According to GGA-PBEsol, cubic TaC has a bulk modulus of 346 GPa. Experiment gives it a bulk modulus of 330 GPa.
According to PET-OMat-S (machine-learned potential), CuAc4HgGe2 [R-3m] has a bulk modulus of 49 GPa.
At the MACE-MPA-0 (machine-learned potential) level, Ni2Si5 [P4/mmm, tetragonal] shows a bulk modulus of 128 GPa.
According to SevenNet-l3i5 (machine-learned potential), In4P2AsBi [R3m, rhombohedral] has a bulk modulus of 43 GPa.